Computed values

- WRuNi2 [I4/mmm], (100) surface, 7.3 Å film: r²SCAN average nearest-neighbor distance 2.478 Å, film thickness measured between the outermost atomic centers 5.482 Å, shortest interatomic distance 2.456 Å
- CuO₂Br, (11-20) film, thickness ≈ 9 Å, indices referred to the ordered cell, Ni substituted for the outermost Cu: PBEsol average nearest-neighbor distance 1.932 Å, thickness t measured between outermost atomic centres 8.100 Å, shortest interatomic distance between a substituted site and the remainder of the film 1.807 Å
- (112̄0)-oriented ZnTi₄GeC₂ surface [#187], thickness t = 7.6 Å: r²SCAN average nearest-neighbor distance 2.170 Å, film thickness measured between the outermost atomic centers 6.027 Å, shortest interatomic distance 1.976 Å
- (110)-oriented WAs surface [#109], thickness t = 3.5 Å: r²SCAN average nearest-neighbor distance 2.495 Å, film thickness measured between the outermost atomic centers 3.147 Å, shortest interatomic distance 2.478 Å
- RhNi [I41/amd], (100) surface, 7.2 Å film: PBEsol average nearest-neighbor distance 2.498 Å, film thickness measured between the outermost atomic centers 5.278 Å, shortest interatomic distance 2.488 Å
- (100)-oriented In₅AsSb₄ surface [#82], thickness t = 5.1 Å: r²SCAN average nearest-neighbor distance 2.855 Å, film thickness measured between the outermost atomic centers 4.390 Å, shortest interatomic distance 2.770 Å
- Heusler TiCo2Sn [Fm-3m], (110) surface, 6.4 Å film: PBEsol average nearest-neighbor distance 2.485 Å, film thickness measured between the outermost atomic centers 4.698 Å, shortest interatomic distance 2.412 Å
- (112̄0)-oriented InVTiC surface [#186], thickness t = 4.6 Å: r²SCAN average nearest-neighbor distance 2.178 Å, film thickness measured between the outermost atomic centers 3.242 Å, shortest interatomic distance 1.904 Å
- (111)-oriented RhIr₃ surface [#221], thickness t = 13.2 Å: r²SCAN average nearest-neighbor distance 2.673 Å, film thickness measured between the outermost atomic centers 10.99 Å, shortest interatomic distance 2.662 Å
- (112̄0)-oriented AgNiF₂ surface [#166], thickness t = 8.7 Å: r²SCAN average nearest-neighbor distance 2.123 Å, film thickness measured between the outermost atomic centers 7.622 Å, shortest interatomic distance 1.878 Å
- (100)-oriented GaIr₂Ta surface [#139], thickness t = 6.0 Å: r²SCAN average nearest-neighbor distance 2.675 Å, film thickness measured between the outermost atomic centers 4.467 Å, shortest interatomic distance 2.639 Å
- (101̄0)-oriented Cu₃Co₂Ti₃ surface [#189], thickness t = 5.6 Å: r²SCAN average nearest-neighbor distance 2.418 Å, film thickness measured between the outermost atomic centers 4.258 Å, shortest interatomic distance 2.322 Å
- (110)-oriented Zr₃Hf₂N₅ surface [#139], thickness t = 9.1 Å: r²SCAN average nearest-neighbor distance 2.189 Å, film thickness measured between the outermost atomic centers 7.023 Å, shortest interatomic distance 2.080 Å
- ZrCuGa [Pnma], (100) surface, 12.9 Å film: r²SCAN average nearest-neighbor distance 2.545 Å, film thickness measured between the outermost atomic centers 12.28 Å, shortest interatomic distance 2.405 Å
- Pd4Au3In2 [C2/m], (001) surface, 8.3 Å film: r²SCAN average nearest-neighbor distance 2.768 Å, film thickness measured between the outermost atomic centers 7.187 Å, shortest interatomic distance 2.759 Å
- ZrTeS4 [C2/m], sheet, 1 layer: HSE06+D3 average nearest-neighbor distance 2.579 Å, thickness t measured between outermost atomic centres 2.924 Å, a 3.710 Å, lattice constant b 6.533 Å
- In4AlP4Sb [Imm2], (010) surface, 8.4 Å film: HSE06 average nearest-neighbor distance 2.507 Å, film thickness measured between the outermost atomic centers 7.250 Å, shortest interatomic distance 2.335 Å
- (101̄0)-oriented Sc₂SiTe surface [#166], thickness t = 5.7 Å: r²SCAN average nearest-neighbor distance 2.662 Å, film thickness measured between the outermost atomic centers 6.005 Å, shortest interatomic distance 2.420 Å
- cobalt monoxide (CoO) [#186], (101̄0) surface, thickness t = 4.7 Å: PBEsol (remark: not the ground state) average nearest-neighbor distance 1.807 Å, film thickness measured between the outermost atomic centers 3.149 Å, shortest interatomic distance 1.786 Å
- calcium metagermanate (CaGeO₃) [#148], (112̄0) surface, thickness t = 5.2 Å: r²SCAN average nearest-neighbor distance 1.908 Å, film thickness measured between the outermost atomic centers 4.592 Å, shortest interatomic distance 1.763 Å
- U2SbN2 [I4/mmm], (101) surface, 7.3 Å film: PBEsol average nearest-neighbor distance 2.321 Å, film thickness measured between the outermost atomic centers 5.686 Å, shortest interatomic distance 2.086 Å
- (112̄0)-oriented HgGe₂S₂ surface [#166], thickness t = 3.6 Å: r²SCAN average nearest-neighbor distance 2.474 Å, film thickness measured between the outermost atomic centers 1.609 Å, shortest interatomic distance 2.237 Å
- (100)-oriented Pt₂Sc₂Mg surface [#127], thickness t = 11.2 Å: r²SCAN average nearest-neighbor distance 2.710 Å, film thickness measured between the outermost atomic centers 9.745 Å, shortest interatomic distance 2.659 Å
- TiMoSi [Pnma], (001) surface, 12.0 Å film: r²SCAN average nearest-neighbor distance 2.514 Å, film thickness measured between the outermost atomic centers 10.37 Å, shortest interatomic distance 2.459 Å